Calculated properties

Crystal	Space group	Case	Functional	Remark	Result
C15 HfW₂	-	-	PBE	-	DOS within ~0.4 eV of E_F 0.441 states/eV per atom
BaZrAl₄Si₂Ge₂	P2/m	-	vdW-DF-C09	doubtful: the k-mesh, or the interpolation on it, may be too coarse	DOS within ~0.4 eV of E_F 0.371 states/eV per atom
HfNbC2	Pmmm	Y substituting for Hf, under +0.8% of biaxial strain in the (100) plane ({110} on the underlying cubic axes), 1 in 8	LDA	-	DOS within ~0.4 eV of E_F 0.289 states/eV per atom
Pt	Fm-3m	Pd substituting for Pt, 1 in 27	r2SCAN	-	DOS within ~0.4 eV of E_F 1.446 states/eV per atom
AuSb2	Pa-3	Pb substituting for Sb, 1 in 16	PBE	-	DOS within ~0.4 eV of E_F 0.446 states/eV per atom
ordered Ta₀.₅Nb₀.₅Al₃	C2/m	neutral Ta-on-Al antisite (Ta_Al) (next to 8 Al, 3 Nb and 1 Ta), 24 atoms/cell	PBEsol	-	DOS within ~0.4 eV of E_F 0.315 states/eV per atom
A15 Ti₃Sb	-	-	PBEsol	-	DOS within ~0.4 eV of E_F 1.528 states/eV per atom
fcc Ir	Fm-3m	neutral Ir vacancy, 27-atom cell	PBE	-	DOS within ~0.4 eV of E_F 1.058 states/eV per atom
TiNbCo₄	F-43m	neutral Ti-on-Co antisite (Ti_Co), 24 atoms/cell	PBE	-	DOS within ~0.4 eV of E_F 1.439 states/eV per atom; degree of spin polarisation around E_F -0.94 %
In6Te7Se	Pm	middle pair	LDA	-	DOS within ~0.4 eV of E_F 0.267 states/eV per atom
ZrScAg₆	P-6m2	-	LDA	-	DOS within ~0.4 eV of E_F 0.750 states/eV per atom
Mo3ReS5Se3	Pm	P substituting for Se (site 2 of 3), 1 in 6	LDA	doubtful	DOS within ~0.4 eV of E_F 0.186 states/eV per atom
TaPbS₂	P6₃/mmc	-	LAK	doubtful	DOS within ~0.4 eV of E_F 0.308 states/eV per atom
TaNSe	P21/c	-	PBEsol	-	DOS within ~0.4 eV of E_F 0.143 states/eV per atom
Al₄Hf₃C₆	R-3m	neutral Al-on-Hf antisite (Al_Hf) (site 2 of 2), 52 atoms/cell	PBEsol	-	DOS within ~0.4 eV of E_F 0.154 states/eV per atom
TiAs	P63/mmc	-	r2SCAN	-	DOS within ~0.4 eV of E_F 0.486 states/eV per atom
GaAl	R-3m	Si substituting for Ga, 1 in 16	PBEsol	doubtful	DOS within ~0.4 eV of E_F 0.388 states/eV per atom
VSi₅C₆	P-4m2	-	LAK	-	DOS within ~0.4 eV of E_F 0.184 states/eV per atom
TiTaAl₂	Pmmm	neutral Ta vacancy (V_Ta), 32 atoms/cell	PBEsol	-	DOS within ~0.4 eV of E_F 0.683 states/eV per atom
ordered Sn₀.₁₂₅Si₀.₈₇₅	Pm	-	PBEsol	-	DOS within ~0.4 eV of E_F 0.067 states/eV per atom
VCrP₂Se₈	C2	-	rVV10	-	DOS within ~0.4 eV of E_F 0.360 states/eV per atom; degree of spin polarisation around E_F 66.05 %; maximum local spin moment 2.698 μB
ZrNi₄As₂	P4₂/mnm	-	PBEsol	-	DOS within ~0.4 eV of E_F 0.719 states/eV per atom
SnSi2Ge3	P3m1	Bi substituting for Sn, 1 in 4	PBE	-	DOS within ~0.4 eV of E_F 0.166 states/eV per atom
HfNbSnS₆	P3m1	Ta-on-Hf substitution (Ta_Hf), site fraction 1/4	r2SCAN+rVV10+SOC	-	DOS within ~0.4 eV of E_F 0.304 states/eV per atom
MnP-type PtSi	-	Ge-on-Si substitution (Ge_Si), with 25% germanium	PW91	-	DOS within ~0.4 eV of E_F 0.263 states/eV per atom
Ti6C5N	P-3m1	Hf substituting for Ti (site 3 of 3), 16.7% Hf	rSCAN	-	DOS within ~0.4 eV of E_F 0.188 states/eV per atom
rock-salt GaTe	Fm-3m	neutral Te vacancy (V_Te), 32 atoms/cell	PBE+D3	-	DOS within ~0.4 eV of E_F 0.385 states/eV per atom
CsCl-type YZn	-	-	LDA	-	DOS within ~0.4 eV of E_F 0.932 states/eV per atom
PdS2	Pbca	Au substituting for Pd, 25% Au	revPBE	-	DOS within ~0.4 eV of E_F 0.382 states/eV per atom
Hf2TiN3	Immm	-	r2SCAN	-	DOS within ~0.4 eV of E_F 0.359 states/eV per atom
GeSi5C5Sn	P3m1	Sb substituting for Si (site 1 of 5), 1 in 15	LDA	-	DOS within ~0.4 eV of E_F 0.183 states/eV per atom
ZnIn₂	I4/mcm	Cd-on-Zn substitution (Cd_Zn), with 25% cadmium	LDA	-	DOS within ~0.4 eV of E_F 0.397 states/eV per atom